DFT (r2SCAN) run on tetragonal Ca4Zn2N2BiSb (No. 139) finished: cell volume per atom = 20 Å3/atom
HSE12s run on monoclinic intermetallic TaNi5 (1 0 0) surface (No. 12), 11.4 Å thick layer finished: density of states within about 0.2 eV of the Fermi energy = 0.382 states/eV per atom
mTASK run on cubic intermetallic TiPtCuAl (1 1 0) surface (No. 216), 8.6 Å thick layer finished: density of states within about 0.2 eV of the Fermi energy = 0.398 states/eV per atom
DFT (PBEsol) run on trigonal Zr4Sn2CN (11-20) surface (No. 164), 5.0 Å thick layer finished: surface energy σ = 1.9 J/m2
DFT (PBEsol) run on rhombohedral ZnCdGe2O6 (No. 146) finished: ΔE_f = -1.5 eV per atom
hybrid DFT (HSE06) run on NbPtPd4 (Cmmm), neutral Pt vacancy, 36-atom cell finished: density of states within about 0.4 eV of the Fermi energy = 0.455 states/eV per atom
DFT (PBEsol) run on tetragonal thallium palladium bromide (Tl2PdBr4) (No. 123), Br_{Tl}^{0} defect, calculated in a cell of 28 atoms (remark: doubtful: the moment doesn't fit the electron count, so bands are partly filled on this k-mesh) finished: net spin magnetic moment per cell = 0.889 μB, largest single-site spin moment (m_max) = 0.421 μB
DFT (r2SCAN) run on rhombohedral intermetallic Ir2CoAl4 (0001) surface (No. 166), 6.6 Å thick layer finished: calculated electronic band gap = 0.0 eV
r²SCAN+D3(BJ)-ATM run on ZrTiTe3 (P21/m), (010) surface, 3.8 Å film finished: ionisation energy = 4.7 eV
DFT (r2SCAN) run on rhombohedral barium strontium chromium oxide (Ba2SrCr2O8) (No. 160) finished: density of states within about 0.4 eV of the Fermi energy = 0.390 states/eV per atom, near-E_F spin polarization = 100 %, largest single-site spin moment (m_max) = 0.908 μB
DFT (PBEsol) run on Hf6O (P-31m), neutral O vacancy, 28-atom cell, Hf-rich finished: energy of formation = 0.1 eV
OFR2 run on cubic intermetallic HfNiCuIn (No. 216) finished: density of states within about 0.4 eV of the Fermi energy = 0.435 states/eV per atom